Calculated properties

DFT-LDA predicts that Y2PtAs2 (P63mc) (compare: mixture) has a DFT-LDA atomic volume of 20.78 Å³ per atom and a LDA formation energy of -1.396 eV atom⁻¹. r2SCAN+U predicts that Ni₂Rb₂O₅ (C2, no. 5) has a V/N of 17.0 Å³ per atom. r2SCAN+U predicts that Na2WTcO6 (P21/c) has a spin-spiral energy gain over the lowest collinear state of 0.0 meV per magnetic atom, a twist rate of the spin spiral of 0 ° per nm, a canting angle from collinear alignment of the spin spiral's closest spins that rotate relative to each other of 0.00 ° and a fractional lowering of the spin-twist energy by competing exchange of 90 %. r²SCAN predicts that ordered Rb₀.₅KNa₀.₅RuO₄ (P2₁/c, no. 14) has a volumetric mass density of 3.99 g cm⁻³, a decomposition energy (negative if stable) of 4 meV atom⁻¹ and an atomization energy per atom of 4.25 eV atom⁻¹. a learned potential, on a structure that the potential relaxed and DFT didn't gives LiPtAl (P63/mmc) a MLIP-relaxed volume (no DFT relaxation) of 14.17 Å³ per atom, a MLFF formation energy E_form of the MLFF-optimised structure without DFT re-optimisation of -0.772 eV atom⁻¹ and an energy relative to competing phases from a machine-learning potential, on a geometry optimized with the potential but not with DFT of 78 meV atom⁻¹. r²SCAN gives MoLaN₃ (Ama2, no. 40) a V/N of 13.8 Å³ per atom. r²SCAN predicts that BeCN₂ (Cc, no. 9) has a bulk elastic modulus of 178 GPa. HSE gives AgSbO2(OH)2 (P21/c) a computed direct band gap of 2.43 eV and a computed band gap with SOC of 2.31 eV. r2SCAN+rVV10 predicts that MoNbZrS₅ (Pc, no. 7) has a V/N of 18.7 Å³ per atom. the learned potential PET-MAD, at its own relaxed structure and not DFT's predicts that Be₁₂RbSb₂ (P-3, no. 147) has an equilibrium volume predicted by a machine-learned interatomic potential of 13.73 Å³ per atom, a MLIP formation energy (MLIP-relaxed structures) of 0.103 eV atom⁻¹ and a MLIP energy above competing phases (MLIP-relaxed structures) of 190 meV atom⁻¹. r2SCAN+U+rVV10 gives MnCuSBr (Pmn2₁, no. 31) a total magnetic moment per atom of 0.00 Bohr magnetons per atom. BEEF-vdW against the same mixture relaxed again gives Ti3Nb2Sb (P-3c1) (compare: mixture) a BEEF-vdW energy relative to the mixture of competing phases of -9 meV atom⁻¹. r²SCAN predicts that AgPt₃O (P2/m, no. 10) (remark: the magnetic order is undecided) has a maximum local moment m_max of 0.41 Bohr magnetons, a magnetisation μ0M of 0.11 T, a spin polarization ratio at the Fermi energy (absolute value) of 9 % and an E(lowest non-FM order) − E(FM) of 0.0 meV per magnetic atom. r2SCAN+U gives Mn₄NiO₈ (C2/m, no. 12) a shear modulus μ of 62 GPa and an elastic modulus of 153 GPa. r²SCAN predicts that Zn3HfO5 (Pc) has a formation energy of -2.33 eV atom⁻¹. r²SCAN gives MoNb₁₁Sb₄ (P-4m2, no. 115) a V/N of 18.2 Å³ per atom.